Simulation summary

Q: What does HSE06 give for Ga on Hf's site near the interface of amorphous HfO2 on amorphous InGaZn4O7 (6.1 Å into the amorphous HfO2 from interface 1, at a site bonded to 7 O, Fermi level at the VBM of amorphous InGaZn4O7, against α-Ga and hcp Hf) (remark: one site in one model; a hybrid's energy for a metal is a doubtful reference; not checked against measurements)?
A: The formation energy (q = 0) is 7.17 eV and the formation energy (q = -1) is 8.44 eV.

Task: estimate the PBEsol ΔSCF on r²SCAN+rVV10 geometries result for an O atom (bonded to Si and Ti of the surface; one of 2 alike) of reacted O3 (split into 3 × O (on Si and Ti)) on clean C54 TiSi2(001) surface (θ = 0.64 nm⁻²) (remark: not checked against measurements; the thin slab distorts; the surface is metastable, as it has a lower form; other products may be lower).
Answer: O 1s core-electron binding energy shift (ΔCEBE) from O-bound O in O3 vapor, vacuum-referenced by adding the adsorbate-free surface's work function -7.55 eV

Q: What does RPBE on rescaled r²SCAN geometries give for the Ag-F pair (Ag on Cu's site and F on Cu's site) in Cu (space group Fm-3m) (108-site supercell) (remark: not checked against measurements; only an order of magnitude, with no vibrational entropy)?
A: The log10 of the equilibrium association constant K = [XY]/([X][Y]) in dilute solution at 100 °C (pair and free-solute concentrations per host atom) is 2.1 and the log10 of the equilibrium association constant K = [XY]/([X][Y]) in dilute solution at 400 °C (pair and free-solute concentrations per host atom) is 1.3.

Q: What does r²SCAN+rVV10 give for zinc and niobium co-doped zinc blende GaN, 8.33 at.% Zn and 4.17 at.% Nb on the cation sublattice (zero stress, one Ga42Zn4Nb2N48 special quasirandom structure (SQS))?
A: The average effective coordination number of Ga is 3.9, the average bond length of Ga is 1.944 Å, the average effective coordination number of Nb is 4.0, the average bond length of Nb is 1.948 Å, the average effective coordination number of Zn is 3.9 and the average bond length of Zn is 2.016 Å.

Task: estimate the transition-state theory on rev-vdW-DF2//r²SCAN+rVV10 (no better than guessing on published processes) result for the initial uptake of RuO4 after the inhibitor trimethoxy(propyl)silane (100 Pa; a full layer wherever it stays) on clean Ru(0001) surface versus an a-SiO2 surface with 4.1 OH groups per nm² (precursor partial pressure 10 Pa) (remark: this method missed its lab check on sticking probabilities; first steps on ideal surfaces, not a film's selectivity; one patch of a glass that a learned potential made; the limits are for a further step that takes 1 s or no time; the slab has a lower form; this approach missed its lab check on selectivity; uptake on Ru(0001) may be too high).
Answer: lower limit of log10 of the uptake-rate ratio Ru(0001)/SiO2 at 150 °C 12.2, lower limit of log10 of the uptake-rate ratio Ru(0001)/SiO2 at 250 °C 10.7, lower limit of log10 of the uptake-rate ratio Ru(0001)/SiO2 at 350 °C 9.6, upper bound of log_10(r_Ru(0001)/r_SiO2), r = uptake rate, at 150 °C 24.7, upper bound of log_10(r_Ru(0001)/r_SiO2), r = uptake rate, at 250 °C 23.1 and upper bound of log_10(r_Ru(0001)/r_SiO2), r = uptake rate, at 350 °C 21.9

Task: estimate the r2SCAN result for an O atom (of a hydroxyl; neighbours In at 2.13 Å (which has 6 O), In at 2.19 Å (5 O), In at 2.30 Å (6 O); H at 1.000 Å; 1.0 Å from the defect) at interstitial H (charge +1; as a hydroxyl; nearest metals Ga at 2.5 Å, In at 2.6 Å, In at 2.6 Å, In at 2.9 Å and In at 2.9 Å) in In-Ga-O in the amorphous phase (In:Ga at. ratio 1:2) (remark: not checked against measurements; a learned potential made the glass; includes a lasting rearrangement of the glass; without the cell's charged background, about 0.2 eV higher per unit of positive charge; with the core hole its sign may differ).
Answer: O 1s BE shift (initial state only) vs. mean O BE of the defect-free film 0.65 eV and initial-state ΔBE(O 1s) vs. the same atom without the defect 0.68 eV

Task: estimate the r²SCAN+rVV10 result for a freestanding HfO2 membrane with (001) faces and 6 cation layers, derived from the monoclinic P21/c polymorph (each surface carrying 2 added H2O per 26 Å²) (remark: not checked against measurements).
Answer: average bond length d_avg of surface O coordinated to 2 metal atoms 2.04 Å, average q_Bader of surface O bound to 2 cations -1.28 e, average bond length d_avg of surface O coordinated to 3 metal atoms 2.09 Å, average q_Bader of surface O bound to 3 cations -1.30 e, average bond length d_avg of surface O coordinated to 4 metal atoms 2.20 Å and average q_Bader of surface O bound to 4 cations -1.34 e

Q: What does r²SCAN-D4//ωB97X-D3(BJ) give for neutral loss of CO on electron ionization of gaseous W(CO)5(N2) (products: W(CO)4(N2)⁺ + CO + 2 e⁻) (remark: not checked against measurements)?
A: The 0 K thermochemical limit for the reaction is 10.38 eV.

Q: What does r²SCAN+rVV10 give for wurtzite GaN doped with 25% Yb on the cation sites (zero stress, one Ga36Yb12N48 special quasirandom structure (SQS)) (remark: this method missed its lab check)?
A: The high-frequency dielectric constant perpendicular to the c axis is 5.74 and the optical dielectric constant along the c-axis is 5.86.

Q: What does r²SCAN-D4/SMD//B3LYP-D4 give for the Br2-induced oxidation in water of the In–As linkage in an InCl2(H2O)–AsH2 cluster representing InAs (alternative path (not the lowest found) via multi-step oxidation, 3 extra explicit waters, 1 M etchant) (remark: this method missed its lab check; rough, as a constrained structure stands in for a saddle; the vibrations don't confirm a saddle; the metal has fewer neighbors than in many solids, so may react far more easily than its film; the metal may hold too few waters; ωB97M-V's barriers on metals are below measured ones)?
A: The effective activation Gibbs energy at 25 °C (maximum rise above the lowest preceding minimum, reactants included) is 19.8 kJ mol⁻¹.

Task: estimate the r²SCAN+rVV10 result for one aluminum atom on free-standing monolayer 1H-MoS2 with a vacancy of one molybdenum and all its six sulfur neighbours (adsorption configuration, supercell of 74 atoms excluding the adatom).
Answer: highest occupied eigenvalue aligned to the electrostatic vacuum potential on the atom's side -5.92 eV and LUMO energy relative to the vacuum level on the atom's side -5.52 eV

Q: What does PBEsol give for O at the coincidence interface of Mo(110) with β-Si3N4(0001) (one solute atom per 1.05 nm², matched at 15:2 surface cells, rotated by 19.5°, Si3N4 strained by 3.6% and 1.5%) (remark: the same calculation in r2SCAN missed its lab check; an idealized interface, with no sites tried inside the Si3N4; the fracture surfaces are metastable)?
A: The solute-induced change in the work of separation per solute atom in the Rice-Wang model, solute on the Mo side after fracture (negative = embrittling) is -1.48 eV.

Task: estimate the r²SCAN+rVV10//rev-vdW-DF2 result for C2H2 adsorbed on Al/Co-terminated CoAl(110) (remark: the same calculation in rev-vdW-DF2 missed its lab check on binding energies; the slab's lower magnetic state isn't used).
Answer: harmonic Gibbs free energy of adsorption at 10 Pa and 200 °C -2.22 eV, harmonic Gibbs free energy of adsorption at 10 Pa and 300 °C -1.96 eV and harmonic Gibbs free energy of adsorption at 10 Pa and 400 °C -1.70 eV

Task: estimate the r2SCAN result for a Zn atom (bonded to 5 O at 1.97 to 2.12 Å) in InGaZnO4 (amorphous, quench rate = 3 K/ps) (melt-quench model no. 1, without defects) (remark: such values missed their lab check; a learned potential made the glass).
Answer: electric quadrupole interaction constant C_Q(⁶⁷Zn) 18.6 MHz and asymmetry parameter η of the electric field gradient tensor 0.84

Task: estimate the HSE06 result for V_O near the a-HfO2/a-SiO2 interface (at a depth of 3.1 Å in amorphous SiO2 from interface 1, 2-fold coordinated by Si) (remark: one site in one model; this method missed its lab check).
Answer: effective correlation energy U for defect charge q = +1 -0.89 eV, effective correlation energy U for defect charge q = 0 2.67 eV and effective correlation energy U for defect charge q = -1 0.51 eV

Q: What does r²SCAN molecular dynamics give for the recoil ejection of SiF from the surface of Si(100)-(2×1) surface with all dimers doubly occupied by F (one per dimer atom) (kick 25° from the outward normal at a random open azimuth to the group SiF as a whole, which has 3 Si-Si bonds to the surface and whose Si lies 1.51 Å below the highest atom, 1.18 nm² cell at 0 K, one trajectory after a recoil of 8.762 eV)?
A: The potential energy gain after 10.4 fs is 1.21 eV, the potential energy gain after 20.09 fs is 2.99 eV, the potential energy gain after 33.67 fs is 4.58 eV, the potential energy gain after 52.88 fs is 5.33 eV, the potential energy gain after 70.94 fs is 5.90 eV and the potential energy gain after 95.08 fs is 6.42 eV.

Q: What does r²SCAN+rVV10 give for NH3 on AlN(10-10) with every top Al capped by one NH2 and every top N capped by one H (molecular adsorbate, areal density 1.08 nm⁻²)?
A: The Q_Bader(adsorbate), net is -0.01 e and the vacuum level shift upon adsorption is -0.14 eV.

Task: estimate the r2SCAN result for Au solute in TaSi2 (tantalum disilicide) (space group P6_222) (rich conditions defined by equilibrium with the elemental solids or by vacancy formation energies falling to zero, other intermetallic or compound phases disregarded) (remark: not checked against measurements).
Answer: Q_int (equilibrium, Ta-rich, from the most stable site) 5.11 eV and Q_int (equilibrium, Si-rich, from the most stable site) 4.42 eV

Task: estimate the HSE06 on r²SCAN+rVV10 geometries result for orthorhombic antipolar HfO2 (space group No. 61, Pbca) containing silicon on 6.25% of its cation sites (-1% biaxial strain relative to the polar phase's (111) plane, lowest-energy orientation for this phase, one Hf30Si2O64 SQS cell) (remark: not checked against measurements).
Answer: energy relative to the polar orthorhombic Pca2_1 film 20.9 meV per formula unit

Task: estimate the r²SCAN+rVV10 result for the etch step CH3Cl(g) → CH3 (on 1 Ni) + Cl (on 1 Ni) (CH3Cl breaking its C-Cl bond) on clean NiO(100) (surface unit cell of 1.38 nm²) (remark: not checked against measurements; a structure isn't fully relaxed; its electronic state is in doubt; no Hubbard U).
Answer: intrinsic activation energy (relative to the adsorbed reactant) 1.76 eV, energy of the TS referenced to the separated reactants 1.14 eV, energy barrier for the back reaction 1.16 eV and overall barrier (largest rise from any state to a later one) 1.76 eV

Task: estimate the harmonic transition-state theory on optB88-vdW//rev-vdW-DF2 result for the CCHCHCHC(C)O* + O* → CCHCHCC(C)O* + OH* step on the (211) surface of Ir (remark: the same calculation in rev-vdW-DF2 missed its lab check on barriers).
Answer: log₁₀(k1/s⁻¹), forward step, per site with θ = 1 for each adsorbed reactant, T = 200 °C -3.9, log₁₀(k1/s⁻¹), forward step, per site with θ = 1 for each adsorbed reactant, T = 300 °C -0.9, log₁₀(k1/s⁻¹), forward step, per site with θ = 1 for each adsorbed reactant, T = 400 °C 1.3 and log10 of the reverse rate constant in s⁻¹ at 300 °C, per site at unit coverages 0.4

Q: What does ωB97M(2)//PBE0-D3(BJ) give for the gas-phase reaction YCp3(NCMe) → YCp3 + MeCN (NCMe: acetonitrile) (remark: not checked against measurements)?
A: The bond-breaking enthalpy at 298 K is 64.5 kJ mol⁻¹.

Q: What does r²SCAN+rVV10//rev-vdW-DF2 give for the dissociation of adsorbed MoOCl2 into adsorbed MoOCl and Cl on Mo(110) (remark: this method puts whole depositions too far uphill)?
A: The reaction energy for separately adsorbed reactants and products is -0.73 eV.

Q: What does r²SCAN on HSE06 geometries give for interstitial Si in beta-Si3N4 (space group P63/m) (charge +1, spin 1/2, about S6 symmetry, nucleus: Si with 6 N at 2.51 to 2.53 Å and 6 Si at 2.84 to 2.85 Å, part of the defect and with the most spin) (remark: the isotropic part lacks core polarization)?
A: The ²⁹Si isotropic hyperfine coupling constant is 98.8 MHz and the anisotropic HF interaction constant b for ²⁹Si (defined by A∥ = a + 2b) is -97.5 MHz.

Q: What does LAK ΔSCF on r²SCAN geometries give for an O atom (of a hydroxyl; neighbours Zn at 2.06 Å (which has 4 O), Zn at 2.11 Å (4 O), In at 2.25 Å (6 O); H at 1.001 Å; 1.0 Å from the defect) at interstitial H (charge +1; as a hydroxyl; nearest metals Zn at 2.4 Å, Zn at 2.5 Å, In at 2.5 Å, Zn at 2.5 Å and Ga at 2.6 Å) in In-Ga-Zn oxide (amorphous, 5:1:6 metal atomic ratio) (remark: a learned potential made the glass; without the cell's charged background, about 0.2 eV higher per unit of positive charge)?
A: The core-electron binding energy shift ΔCEBE of O 1s from the O mean in the defect-free film is 1.47 eV.

Task: estimate the r2SCAN result for a Ga atom (bonded to 4 O and 1 H; to 4 O without the defect; 1.73 Å from the defect) at an O vacancy holding one H (charge -1; as H on metal; the missing O was bonded to 1 In, 1 Ga and 2 Zn; nearest metals Zn at 2.1 Å, In at 2.3 Å, Zn at 2.3 Å, Ga at 2.5 Å and Ga at 3.4 Å) in In-Ga-Zn oxide (amorphous, 1:1:2 metal atomic ratio) (remark: not checked against measurements; a learned potential made the glass; metals trap two of the electrons, and in HSE06 such forms are almost never as stable as charge +1; includes a lasting rearrangement of the glass; without the cell's charged background, about 0.2 eV higher per unit of positive charge; with the core hole its sign may differ).
Answer: Ga 1s BE shift (initial state only) vs. mean Ga BE of the defect-free film 0.43 eV and initial-state ΔBE(Ga 1s) vs. the same atom without the defect 0.05 eV

Task: estimate the r²SCAN+rVV10 result for a free-standing (100) film of 6 cation layers cut from monoclinic (P21/c) ZrO2 (at -1.5% biaxial strain, bare) (remark: not checked against measurements).
Answer: average bond length d_avg of surface O coordinated to 2 metal atoms 1.98 Å, average q_Bader of surface O bound to 2 cations -1.22 e, average bond length d_avg of surface O coordinated to 4 metal atoms 2.23 Å and average q_Bader of surface O bound to 4 cations -1.38 e

Q: What does rev-vdW-DF2 give for the reaction CH2N* → CH2* + N* on Al-terminated Al3Ti(110) (remark: not checked against measurements)?
A: The reaction energy for separately adsorbed reactants and products is -0.24 eV.

Q: What does RPBE ΔSCF on r²SCAN+rVV10 geometries give for an O atom (bonded to C and Si, and to Al of the surface; O-C 1.44 Å, O-Si 1.95 Å, O-surface Al 1.85 Å; one of 2 alike) of intact adsorbed Si(OEt)4 on clean NiAl(110) (θ = 1.08 nm⁻²) (remark: its lab check passed, but had no case like this; partly dissociated, with a bond stretched by over 18%)?
A: The EB(O 1s) (EF = 0, calibrated to one experimental line) is 531.68 eV.

Task: estimate the PBE0-D3(BJ) on r²SCAN+rVV10 geometries result for one H2O molecule in a-TiO2 (at the bottleneck of one simulation cell, within a ring of 5 Ti and 5 O, centered 1.6 Å from the nearest atom of the unperturbed glass, shortest contact H···O 1.48 Å) (remark: not checked against measurements; a learned potential made the glass; bonds of the glass change; for the intact gas, which may also react with the glass; a lower path may be missing).
Answer: permeation barrier (highest point on the lowest-barrier path through the glass, relative to the free gas) 1.51 eV and ETS − E_min for diffusion (TS: highest point of the easiest path through the glass, min: lowest-energy site) 2.12 eV

Task: estimate the optB86b-vdW result for the 2D heterojunction of monolayer WS2 and polar α-In2Se3-structured monolayer Al2Se3 (2×2/√3×√3 stacking, 30° rotation, mismatch taken up by the polar layer, its dipole and fourfold-coordinated side facing WS2) (remark: not checked against measurements).
Answer: calculated electronic band gap 0.61 eV

Task: estimate the HSE06-D3(BJ)//r²SCAN+rVV10 result for the reaction O-H* + Si2H6 → O-SiH3* + SiH4 on methylated a-SiO2 (SiOCH model) with 2.8 Si-CH3 and 1.4 OH per nm² (1.45 nm² surface unit cell) (remark: r2SCAN+rVV10 missed its lab check on barriers; one patch of a glass that a learned potential made; the slab may have a lower form).
Answer: Ea from the adsorbed state 1.92 eV and transition-state energy referenced to the reactants at infinite separation 1.35 eV